Compound & Symmetry & System & Theory & Remark & Result \\
\hline
BaSbTe2F & P21/c, No. 14 & - & SevenNet-l3i5+D3(BJ) (machine-learned potential) & - & incompressibility 27 GPa \\
ilmenite-type zinc metagermanate & R-3, No. 148 & - & HSE & - & calculated band gap 4.41 eV \\
Co2Ag & I4/mcm, No. 140 & - & EAM (force field) & - & V/N 14.5 A^3/atom \\
CaSc2CSn & P4/mmm, No. 123 & - & PET-OMAD-S (machine-learned potential) & - & elastic stiffness c44 59.24 GPa; Poisson's ratio (Voigt–Reuss–Hill average) 0.166; longitudinal sound speed in the polycrystalline material 6.426 km/s; polycrystalline transverse sound velocity 4.066 km/s; Debye temperature from elastic constants 492.4 K \\
CaC2 & I4/mmm & -2.4% biaxial strain in the (110) plane & PBE0 & - & calculated lowest direct bandgap 4.208 eV \\
La2Cu2Au3 & C2/m, No. 12 & - & r²SCAN & - & optical reflectance for 589 nm light 55.58 %; real part of the complex refractive index at 589 nm 2.553; imaginary part of the refractive index at 589 nm 3.219; real part of the complex refractive index at 193 nm 1.341; imaginary part of the refractive index at 193 nm 1.897 \\
Ta2W3Mo2 & R-3m, No. 166 & - & EAM (force field) & without LO-TO splitting & highest optical phonon frequency at Γ 231 1/cm \\
GeNiSi & Pnma, No. 62 & using the GeRuSi cell parameters & LDA & - & mean density of states in a window of roughly ±0.4 eV centred on EF 0.419 states/eV per atom \\